{"compound": "alpha-CuV2O6", "space_group": "P-1", "method": "r2SCAN+rVV10", "E_form [eV atom⁻¹]": -2.2}
{"compound": "monoclinic BaCoO3 (barium cobaltate)", "space_group": "C2/m", "method": "r2SCAN", "E_form [eV atom⁻¹]": -2.0}
{"compound": "Bi2O2(SeO4)", "space_group": "C2/c", "method": "HSE06", "E_form [eV atom⁻¹]": -1.0}
{"compound": "Ce2NiRh3", "space_group": "R-3m", "method": "r2SCAN", "E_form [eV atom⁻¹]": -0.7}
{"compound": "tetragonal K4SCl2", "space_group": "I4_1/amd", "method": "r2SCAN+rVV10", "E_form [eV atom⁻¹]": -1.8}
{"compound": "La3Pd3Au2", "space_group": "P-62m", "method": "r2SCAN", "E_form [eV atom⁻¹]": -0.9}
{"compound": "AlVMoO7", "space_group": "Pnma", "method": "r2SCAN+U", "E_form [eV atom⁻¹]": -2.4}
{"compound": "triclinic Ba16Zr3Ti12RuO48", "space_group": "P1", "method": "HSEsol", "E_form [eV atom⁻¹]": -3.3}
{"compound": "hexagonal CsTl3Bi2", "space_group": "P-62m", "method": "r2SCAN+rVV10", "E_form [eV atom⁻¹]": 0.0}
{"compound": "cubic Li2Pt3B", "space_group": "P4_332", "method": "r2SCAN", "E_form [eV atom⁻¹]": -0.6}
{"compound": "In4Zr16CN12", "space_group": "P63mc", "system": "no spin", "method": "r2SCAN", "E_form [eV atom⁻¹]": -1.5}
{"compound": "Sc2Se5O13", "space_group": "P-1", "method": "r2SCAN+rVV10", "E_form [eV atom⁻¹]": -1.6}